Ba3STe2 (I4/mmm) / PET-OMat-S (machine-learned potential) / C44: 12.93 GPa / polycrystalline Poisson's ratio ν (Hill average): 0.251 / longitudinal wave velocity of the polycrystalline aggregate: 3.406 km s⁻¹ / speed of sound (shear waves, polycrystal): 1.964 km s⁻¹ / elastic-constant Debye temperature TD: 188.2 K
cubic CuMgPdY (F-43m) / DFT-r2SCAN / C44: 19.21 GPa / polycrystalline Poisson's ratio ν (Hill average): 0.383 / longitudinal wave velocity of the polycrystalline aggregate: 4.233 km s⁻¹ / speed of sound (shear waves, polycrystal): 1.847 km s⁻¹ / elastic-constant Debye temperature TD: 234.2 K
LiHfNO (P-6m2) / PET-MAD-S 1.6 (machine-learned potential) / C44: 104.7 GPa / polycrystalline Poisson's ratio ν (Hill average): 0.302
cubic GePdTe (F-43m) / DFT-PBEsol / C44: 20.01 GPa / Drude ħω_p (rms average over x, y and z): 2.610 eV / direction-averaged ρλ: 45.76 10⁻¹⁶ Ω m² / polycrystalline Poisson's ratio ν (Hill average): 0.388 / longitudinal wave velocity of the polycrystalline aggregate: 4.024 km s⁻¹ / speed of sound (shear waves, polycrystal): 1.723 km s⁻¹
rhombohedral S2Se3Te2Zn7 (R3m) / PET-MAD-S 1.6+D3(BJ) (machine-learned potential) / C44: 25.95 GPa / polycrystalline Poisson's ratio ν (Hill average): 0.295 / longitudinal wave velocity of the polycrystalline aggregate: 4.400 km s⁻¹ / speed of sound (shear waves, polycrystal): 2.373 km s⁻¹ / elastic-constant Debye temperature TD: 277.4 K
cubic FeHfInIr (F-43m) / DFT-PBEsol / C44: 115.7 GPa / polycrystalline Poisson's ratio ν (Hill average): 0.292 / longitudinal wave velocity of the polycrystalline aggregate: 4.835 km s⁻¹ / speed of sound (shear waves, polycrystal): 2.621 km s⁻¹ / elastic-constant Debye temperature TD: 347.9 K
tetragonal CaMnP2V (I-4m2) / MACE-MPA-0 (machine-learned potential) (remark: doubtful: it relaxed to a cell whose proportions differ from the given one's by over 8%) / C44: 26.34 GPa / polycrystalline Poisson's ratio ν (Hill average): 0.270 / longitudinal wave velocity of the polycrystalline aggregate: 4.682 km s⁻¹ / speed of sound (shear waves, polycrystal): 2.627 km s⁻¹ / elastic-constant Debye temperature TD: 341.1 K
rhombohedral AsHgInSe (R3m) / DFT-PBEsol / C44: 17.64 GPa / polycrystalline Poisson's ratio ν (Hill average): 0.331 / longitudinal wave velocity of the polycrystalline aggregate: 3.424 km s⁻¹ / speed of sound (shear waves, polycrystal): 1.722 km s⁻¹ / elastic-constant Debye temperature TD: 188.0 K